Simulation summary

We ran PET-OMat-S (machine-learned potential) on Tl2Ni3Se2 (R-3m, no. 166) and found that its K_0 is 52 GPa. When TaCa6SO7 (F-43m, no. 216) is calculated with CHGNet 0.3.0 (machine-learned potential), the K_0 is 71 GPa.